First-principles data

r2SCAN gives a sulfur substitutional on tellurium (S_Te) (site 1 of 6) in trigonal TiMo₃Se₂Te₆ [P3m1, trigonal] (1 out of 18) an electronic density of states near the Fermi level (within about 0.4 eV) of 0.231 states/eV per atom.
OFR2 predicts that rhombohedral Sr₂OsRhO₆ [R3̄, rhombohedral] has an electronic density of states near the Fermi level (within about 0.4 eV) of 0.290 states/eV per atom, a spin polarisation in the vicinity of the Fermi level of 28.22 % and a maximum local spin moment of 1.696 Bohr magnetons.